DFT results

The (001) facet of YNbO4 (space group P2/c, No. 13) (film thickness 10.5 Å) was studied in DFT (PBE), where its ionization potential equals 7.01 eV.

The (010) facet of Ta2O5 (space group Pmmn, No. 59) (film thickness 6.6 Å) was studied in DFT-LDA, where its ionization potential equals 5.80 eV.